DFT results

Br5 Cd3 I1 (Pmn2_1) by DFT (r2SCAN) -> formation energy per atom -0.99 eV/atom